DFT results

When tricarbonyl(1,3-cyclohexadiene)ruthenium adsorbed on a full inhibitor layer of 3-hexyne (bound by hexyne → C6H9* + ½ H2; 2.8 per nm²), less one molecule per cell, on clean (100) surface of TiN (slab cell with a surface area of 1.78 nm²) is calculated with r2SCAN+rVV10, the shortest distance from the molecule's O to the surface's Ti is 2.27 Å, the height of the precursor's Ru above the undisturbed layer's top heavy atom is 0.1 Å and the net Bader charge of the adsorbed molecule is -0.08 e.